Calculations on Si on C's site (charge +1; spin moment 1 μB; 6.9 Å into the 4H-SiC from the interface; nearest its centre are Si at 0.0 Å, Si at 2.2 Å and Si at 2.2 Å) in a stack of SiO$_{2}$-covered 4H-SiC(11$\bar{2}$0) with PBEsol on HSE06 geometries (remark: atoms' shifts narrowly missed their lab check; one small model of the interface) yield a defect-induced ΔE$_{B}$(Si 2p) (initial state, averaged over 2 atoms 2.2 Å from the defect center, lower of 2 distinct values there) of -0.04 eV, an initial-state contribution to the defect-induced Si 2p binding-energy shift ΔE$_{B}$ of an individual atom 2.2 Å from the defect center (algebraically higher of 2 distinct shifts at that distance) of 0.02 eV, an initial-state contribution to the defect-induced Si 2p binding-energy shift of an atom 2.3 Å from the defect's center of 0.32 eV, an initial-state C 1s binding-energy shift caused by the defect (one atom 3.1 Å from the defect's centre, the 4th highest in value of 4 sorts there) of 0.35 eV, a C 1s initial-state CLS induced by the defect, mean over 2 atoms at a distance of 3.1 Å from the defect centre, 3rd highest in value among 4 atom classes at that distance of 0.47 eV and a defect-induced C 1s BE shift without final-state effects (one atom 3.1 Å from the defect center, 2nd highest signed value of the 4 site types there) of 0.53 eV. With PBEsol on HSE06 geometries, we obtain for interstitial O (charge 0; 1.1 Å into the amorphous SiO2 from the Si/SiO2 interface at the channel's upper face; nearest its centre are O at 0.0 Å, Si at 1.6 Å and Si at 1.6 Å) in a stack of Si(001)/SiO$_{2}$/HfO$_{2}$ stack (remark: atoms' shifts narrowly missed their lab check; one small model of the interface; atoms move off their sites) an initial-state Si 2p core-electron binding energy shift (ΔCEBE) induced by the defect on one atom lying 1.6 Å from its centre, the lower in value of 2 classes at that radius of -0.07 eV, an initial-state contribution to the defect-induced Si 2p binding-energy shift ΔE$_{B}$ of an individual atom 1.6 Å from the defect center (algebraically higher of 2 distinct shifts at that distance) of -0.01 eV, an initial-state O 1s core-electron binding energy shift (ΔCEBE) induced by the defect on one atom lying 2.5 Å from its centre, the lower in value of 2 classes at that radius of -0.12 eV, an initial-state contribution to the defect-induced O 1s binding-energy shift ΔE$_{B}$ of an individual atom 2.5 Å from the defect center (algebraically higher of 2 distinct shifts at that distance) of -0.06 eV, an initial-state contribution to the defect-induced O 1s binding-energy shift of an atom 2.6 Å from the defect's center of -0.04 eV and a defect-induced initial-state O 1s binding-energy shift averaged over 2 atoms 2.7 Å from the defect center of 0.00 eV. Calculations on interstitial H (charge -1; 1.3 Å into the amorphous SiO2 from the interface; nearest its centre are H at 0.0 Å, Si at 1.5 Å and H at 2.3 Å) in a stack of SiO2 on Si(110) with PBEsol on HSE06 geometries (remark: atoms' shifts narrowly missed their lab check; one small model of the interface) yield an initial-state contribution to the defect-induced Si 2p binding-energy shift of an atom 1.5 Å from the defect's center of -0.65 eV, an initial-state contribution to the defect-induced O 1s binding-energy shift of an atom 2.8 Å from the defect's center of -0.13 eV, a defect-induced ΔE$_{B}$(O 1s) (initial state, averaged over 2 atoms 2.9 Å from the defect center, lower of 2 distinct values there) of -0.38 eV, an initial-state contribution to the defect-induced O 1s binding-energy shift ΔE$_{B}$ of an individual atom 2.9 Å from the defect center (algebraically higher of 2 distinct shifts at that distance) of -0.14 eV, an initial-state contribution to the defect-induced Si 2p binding-energy shift of an atom 2.9 Å from the defect's center of -0.38 eV and an initial-state contribution to the defect-induced Si 2p binding-energy shift of an atom 3.0 Å from the defect's center of -0.36 eV.